Computed values

When Al₄Y₃Zn₂ in C2/m is calculated with DFT-r2SCAN, the formation energy from the elements is -0.53 eV/atom. When Br₂ClY₂ in C2/m is calculated with r2SCAN+rVV10, the electric field gradient V_zz at Cl is -2.69 ×10²¹ V/m², the asymmetry parameter of the electric field gradient at Cl is 0.95, the magnitude of C_Q(Cl) is 5.31 MHz and the highest nuclear quadrupole resonance frequency of chlorine is 3.02 MHz. When Mg₂Rh₄SnY in R-3m is calculated with DFT-r2SCAN, the electric field gradient V_zz at Y is 0.50 ×10²¹ V/m², the asymmetry parameter of the electric field gradient at Y is 0.00, the electric field gradient V_zz at Mg is 0.06 ×10²¹ V/m², the asymmetry parameter of the electric field gradient at Mg is 0.00, the magnitude of C_Q(Mg) is 0.305 MHz and the highest nuclear quadrupole resonance frequency of magnesium is 0.091 MHz. We ran DFT-r2SCAN on Au₃Ho₃Sb₄ in I-43d and found that its formation energy from the elements is -0.92 eV/atom.